Computed values

[PBE+U] Fe₃Ag₂TeO₈ (space group P1̄, #2): average volume per atom = 13.1 A^3/atom
[DFT-PBEsol] TiSSe, nanosheet, uniaxially strained in-plane by +1.5%, normal to a shortest lattice vector: workfunction = 5.47 eV